First-principles data

NbGa3 (space group I4/mmm, tetragonal), +1.6% uniaxial strain along [001], other dimensions held by HSE06 → DOS within ~0.2 eV of E_F 0.103 states/eV per atom, total energy per atom referenced to zero strain 3.458 meV per atom, uniaxial stress σ (positive in tension) 4.332 GPa
ilmenite NiTiO3, +4.5% uniaxial strain along [1-100], other dimensions held by r2SCAN (remark: not the ground state) → largest atomic spin magnetic moment 1.670 μ_B, total energy per atom referenced to zero strain 20.85 meV per atom, uniaxial stress σ (positive in tension) 14.32 GPa [experimental value: unstrained NiTiO3 (ilmenite, R-3): ordered moment = 2.25 μB (for Ni)]
YFeOSe2 (space group C2/m, monoclinic) by HISS (remark: doubtful: the cell isn't fully relaxed) → net magnetization 0.43 μ_B/atom
Ta2VCN2 (space group Pm, monoclinic) by HSE06 → formation energy -0.85 eV atom⁻¹
Ti4PtZn (space group P4/mmm) by HSE06 (remark: doubtful: it includes the strain energy of another functional's geometry) → formation energy -0.48 eV atom⁻¹
AsSI (space group P2_1/m, monoclinic) by MACE-MPA-0+D3(BJ) (machine-learned potential) (remark: without LO-TO splitting) → top zone-centre optical mode 313 cm^-1
Ti4C2SbP (space group P-6m2, hexagonal) by r2SCAN → bulk resistivity at room temperature 56.4 micro-ohm cm
Na3LiH4Se4 (space group P1) by r2SCAN → frequency of the lowest Γ-point optical mode (negative values denote imaginary frequencies) 43.16 cm^-1, orientationally averaged electronic relative permittivity ε_r,∞ 2.853, polarization-averaged long-wavelength refractive index 1.689